| Compound | Symmetry | Case | Theory | Remark | Result | experimental value |
|---|---|---|---|---|---|---|
| MgCdIn₄O₈ | C2/m | titanium substituting for indium (TiIn) (6-fold site), 1 out of 8 | GGA-PBEsol | - | energy of substitution -3.60 eV | - |
| Sr₄O₂TeSe | Amm2 | - | r²SCAN+D4 | - | electron effective mass m* 0.33 m₀ | - |
| Mg₂Ag₂BiSb | Imma | - | WC | - | near-Fermi-level density of states (DOS, window half-width ≈ 0.4 eV) 0.202 states/eV per atom | - |
| ScCo2Sn | P4/mmm | - | r²SCAN | - | total magnetic moment per atom 0.25 μ_B/atom | ScCo2Sn (Fm-3m): saturation moment per atom 0.255 μB (at 4.2 or 5 K) |
| AgCu₄ | P4/nmm | cobalt substituting for copper (CoCu) (site 3 of 4), x_Co = 12.5% | GGA-PBEsol | - | near-Fermi-level density of states (DOS, window half-width ≈ 0.4 eV) 0.494 states/eV per atom; near-EF spin polarization -39.24 %; net spin magnetic moment per cell 1.562 μ_B; largest single-site spin moment (m_max) 1.668 μ_B | - |
| Ta2Te3 | P21/m | - | rVV10 | - | lowest optical phonon frequency at Γ (imaginary shown as negative) 44.93 cm-1 | - |
| Ag₃Cu₄ | I4/mmm | - | r²SCAN | - | near-Fermi-level density of states (DOS, window half-width ≈ 0.2 eV) 0.287 states/eV per atom | - |
| Sn2GeSSe5 | Cm | - | vdW-DF3-opt1 | doubtful | electron effective mass m* 0.30 m₀ | - |